DFT results

Calculations on PbMg2SSe2 (P-3m1) with PET-OMAD-S (machine-learned potential) yield an elastic constant C44 of 42.33 GPa. With PBE+D3(BJ), we obtain for Hg3S2Te (C2) (P1 order with 13% unlike pairs) a calculated band gap of 0.47 eV. Calculations on h-BN (+1% uniaxial strain along [11-20]) with rev-vdW-DF2 (remark: doubtful) yield a hole mass (harmonic mean over directions) of 0.956 m_e. With DFT (PBE), we obtain for KLiHI (P4mm) (+3% biaxial strain in the (100) plane) a calculated smallest direct gap of 3.679 eV. With DFT (r2SCAN), we obtain for GaAlN2 (P3m1) an energy of formation of -1.14 eV per atom. With PBE+D3, we obtain for NaLaS2 (I4_1/amd) (started as I41/amd) a calculated band gap of 2.42 eV. Calculations on Pd3Cu3Sn2 (R-3m) with DFT (PBE) yield a density of states within about 0.2 eV of the Fermi level of 0.354 states/eV per atom. With DFT (PBE), we obtain for CdGeCS (Pmm2) a lowest optical phonon at the zone centre (negative if imaginary) of 94.93 cm⁻¹. With DFT (r2SCAN), we obtain for Mg3CdZn4O8 (Pm) a mean electron mass of 0.27 electron masses. Calculations on rock-salt MgSe (Fm-3m) with DFT-LDA yield a mean electron mass of 0.27 electron masses. With PET-OMat-S (machine-learned potential), we obtain for Hf4CN2 (I-4m2) a bulk modulus of 218 GPa. Calculations on In2GeS (R3m) with r²SCAN+SOC (remark: doubtful: it includes the strain energy of another functional's geometry) yield an energy of formation of -0.27 eV per atom.